DFT results

compound; case; method; remark; result
Ge-Ge + O complex at a regular bond near the nitrided GeO2/Ge(001) interface; 1.1 Å from interface 2 on the Ge side; r2SCAN; "one site in one model; one charge is only metastable; the defect moves or rebonds away from this site; its rebonding leaves an atom further out short of a bond; the same calculation in HSE06 missed its lab check"; (+2/0) charge transition level above the Ge VBM -0.59 eV
germanium vacancy (V_Ge) in the vicinity of the Ge(001)-SiO2 interface; d = 7.7 Å into Ge from interface 1, 4 bonded Ge neighbours; HSE06; "one site in one model; not converged with the cell's size; this method missed its lab check"; "(-1/-2) charge transition level above the Ge VBM 0.14 eV; trap depth below the Ge conduction band, -1/-2 transition 0.53 eV; ε(-1/-2) − E_VBM, a-SiO2 3.54 eV; trap depth below the conduction band of amorphous SiO2, -1/-2 transition 3.93 eV; (-2/-3) charge transition level above the Ge VBM 0.66 eV; trap depth below the Ge conduction band, -2/-3 transition 0.00 eV"